Computed values

transition-state theory on HSE06-D3(BJ)//r²SCAN+rVV10 predicts that the reaction HfCl4 → HfCl3* + Cl* at a full inhibitor layer of HCOOH (bound by HCOOH + OH* → CHO2* + H2O; 6.7 per nm²) on amorphous HfO2 surface bearing 6.7 OH groups per nm² (1.19 nm² surface unit cell, gas-phase pressure of 10 Pa) (remark: not checked against measurements; from a constrained structure, not a true saddle; one patch of a glass that a learned potential made; other bonds change too; with estimated vibrations) has a log10 of the rate constant of the reaction from the adsorbed state in s⁻¹ (250 °C) of -5.4. transition-state theory on r²SCAN+rVV10 predicts that the reaction Co(C5H5)* + H2 → CoH(C5H5)* + H* (with that H on an atom that held the fragment) on amorphous SiO2 surface with an OH density of 4.1 nm⁻² and chemisorbed O-Co(C5H5)* formed when cobaltocene reacts at O-H* and releases CpH (1.45 nm² surface unit cell, gas-phase pressure of 10 Pa) (remark: not checked against measurements; a spin crossing wasn't calculated; an unconfirmed saddle; one patch of a glass that a learned potential made; the precursor's own reaction is doubtful; the slab has a lower form; with estimated vibrations) has a log10 of the prefactor of the reaction from the adsorbed state in s⁻¹ (250 °C) of 12.1 and a log10 of the rate constant of the reaction from the adsorbed state in s⁻¹ (250 °C) of 1.7.